Calculated properties

WRu3 (P63/mmc) | PET-OMat-S (machine-learned potential) | formation energy from the elements -0.07 eV/atom
WHfSe4 (Pmn21) | LAK (remark: doubtful: it includes the strain energy of another functional's geometry) | formation energy from the elements -0.73 eV/atom
Li16Sb2N8O (R-3) | PW91 (remark: doubtful: it includes the strain energy of another functional's geometry) | formation energy from the elements -0.60 eV/atom
Hf2TiVO8 (Cm) | PBEsol | formation energy from the elements -3.07 eV/atom
Mo10Ge3Si3 (Fmm2) | PBE | formation energy from the elements -0.25 eV/atom
galena (PbS) (Fm-3m) | PW91 | formation energy from the elements -0.57 eV/atom; vs observed: formation enthalpy -100 kJ/mol (298 K)
ZrNbTi2Ge2Si6 (C2) | LDA (remark: doubtful: it includes the strain energy of another functional's geometry) | formation energy from the elements -0.60 eV/atom
Ca4Fe6ReO16 (Fmm2) | PBE+U | formation energy from the elements -2.21 eV/atom
BiScO3 (R3m) | LDA | formation energy from the elements -2.70 eV/atom
GdPtCu5 (Pnma) | PBE+U | formation energy from the elements -0.26 eV/atom
NaPbAs (P4/nmm) | PBEsol | formation energy from the elements -0.10 eV/atom
Cs2CdS2O6 (R-3m) | PBE+D3(BJ) (remark: doubtful: it includes the strain energy of another functional's geometry) | formation energy from the elements -1.54 eV/atom